[ωB97M-V/SMD//B3LYP-D4] the aqueous cleavage of the Si-Ge bond of Si(GeH3)(OH)2-GeH3 (a cluster model of SiGe) by OH⁻ with N(CH3)4⁺, 3 further explicit waters, etchant at 1 mol/L, its parts already together, associative path (remark: this method missed its lab check; ωB97M-V's barriers for Ge and SiGe are far above those from measured etch rates): ΔG‡ at 25 °C (maximum rise in G from the reactants or any prior minimum) = 50.4 kJ/mol, log10 of the Eyring rate constant per bond (s⁻¹) at 25 °C and 1 M preassociated etchant = 4.0
[HSE06 on r2SCAN geometries] amorphous Ga-Zn oxide (Ga:Zn = 2:1), O atom (bonded to 3 Ga; to 2 Ga and 1 Zn without the defect; 3.40 Å from the defect) at an O vacancy holding one H (charge -1; as H on metal; the missing O was bonded to 2 Ga and 1 Zn; nearest metals Ga at 1.3 Å, Ga at 2.0 Å, Zn at 2.1 Å, Ga at 3.1 Å and Ga at 3.3 Å) (remark: such values missed their lab check; a learned potential made the glass; metals trap two of the electrons, and in HSE06 such forms are almost never as stable as charge +1; the sign means little, as η is near 1): ¹⁷O QCC (C_Q) = 4.34 MHz
[HSE06] La on Zr's site in a stack of monoclinic ZrO2(010) between TiN(001) electrodes with 5.5 more O per nm², 2.8 Å from the electrode's outer plane at interface 1, at a site bonded to 7 O, 9.2×10¹³ per cm² (remark: one site in one model): defect-to-electrode electron transfer (Bader charge analysis) = -0.24, qB(La), the net Bader charge = 2.20 e
[LC-ωPBE-D3(BJ)/SMD//B3LYP-D4] splitting of the silicon model compound Si(SiH3)2(OH)-SiH3 at the Si-Si bond by the NH2O⁻ anion in water, 3 additional explicit H₂O, etchant at 1 mol L⁻¹, associative reaction path (remark: this method missed its lab check): Gibbs energy change ΔG for forming the prereaction complex from the separated reactants at 25 °C = -21.3 kJ/mol, G(TS1) − G(separated reactants) for Si–O bond formation with H transfer at 25 °C = 17.7 kJ/mol, ΔG of the first intermediate (adduct) vs. separated reactants at 25 °C = 2.3 kJ/mol, G_rel of the second TS (Si–Si bond rupture, 25 °C, zero at the isolated reactants) = 35.0 kJ/mol, G(INT2) − G(separated reactants) at 25 °C (bond broken, new group on the center) = 24.7 kJ/mol, ΔG‡ for H transfer via TS3 measured from the separated reactants at 25 °C = 23.6 kJ/mol
[r2SCAN+rVV10] a-SiCN:H (39 at.% H, Si36N22C28H54), reaction Si-CH3 + H2O → Si-OH + CH4 of one molecule with one Si-CH3 bond, 1.86 Å bond selected for a low-energy activated complex, first shell of 3 N and 1 C for the attacked Si, 3 H and 1 Si for the leaving C, Si–C–neighbor angles 109°, 112°, 113° (remark: this method missed its lab check on reaction energies; the glass is a bond-switching model): overall reaction energy from the separated molecule and glass to the reacted glass and gaseous by-product (negative if exothermic) = -1.20 eV
[LDA] antipolar orthorhombic (Pbca) Hf0.5Zr0.5O2 with Al on 6.25% of the cation sites and compensating vacancies on 1.56% of the O sites, clamped to the polar phase's (111) plane at 0% biaxial strain, in its own lowest orientation, one quasi-random Hf15Zr15Al2O63 cell (remark: not checked against measurements): smallest pseudocubic lattice constant = 4.947 Å, length of the middle pseudocubic axis = 5.008 Å, largest pseudocubic lattice parameter = 5.169 Å
[PBE0-D3(BJ)] gas-phase reaction As(NMe2)3 + HF → AsF(NMe2)2 + HNMe2 (remark: not checked against measurements; the reactants first form a complex; the barrier from the reactants' complex may be much higher): enthalpy of activation, ΔH‡, at T = 298 K for a single step, with separated reactants as the zero of enthalpy = -1.2 kJ/mol, activation entropy at 298 K and 1 bar for a single step, relative to separated reactants = -146 J/(mol K)
[LAK on r2SCAN geometries] amorphous In-Ga-Zn-O (In:Ga:Zn = 3:1:2), O atom (bonded to 2 In and 2 Zn; to 1 In, 1 Ga and 2 Zn without the defect; 3.48 Å from the defect) at interstitial H (charge -1; as a hydroxyl; nearest metals In at 2.6 Å, In at 2.6 Å, Ga at 2.7 Å, Zn at 2.8 Å and In at 3.1 Å) (remark: such values missed their lab check; a learned potential made the glass; it may ionize in a larger cell; metals trap two of the electrons, and in HSE06 such forms are almost never as stable as charge +1): ¹⁷O QCC (C_Q) = 3.04 MHz